compound	system	functional	remark	result
α-cristobalite SiO₂(101) at a hydroxyl coverage of 4.9 nm⁻² (one OH per silanol Si)	reaction O-H* + GeCl4 + NMe3 → O-GeCl3* + NMe3·HCl (first ligand exchange), simulation cell of area 1.63 nm²	transition-state theory on HSE06-D3(BJ)//r2SCAN+rVV10	r2SCAN+rVV10 missed its lab check on barriers; the products lie above the transition state	log_10 k(100 °C) for barrier crossing by the adsorbed reactant (k in s⁻¹) 2.9; log_10 k(200 °C) for barrier crossing by the adsorbed reactant (k in s⁻¹) 4.8; log_10 k(300 °C) for barrier crossing by the adsorbed reactant (k in s⁻¹) 6.0; log_10 k(400 °C) for barrier crossing by the adsorbed reactant (k in s⁻¹) 6.8
β-Si₃N₄(0001) substrate with reactive-site densities of 6.0 NH₂/nm² and 6.0 NH/nm²	reaction N-H* + VCl4 → N-VCl3* + HCl (first ligand exchange), surface supercell of 1.50 nm²	transition-state theory on r2SCAN+rVV10	this method missed its lab check on barriers; a lower path may exist	base-10 logarithm of the rate constant (s⁻¹) at 300 °C, with the adsorbed state as the initial state 5.7; base-10 logarithm of the rate constant (s⁻¹) at 400 °C, with the adsorbed state as the initial state 6.8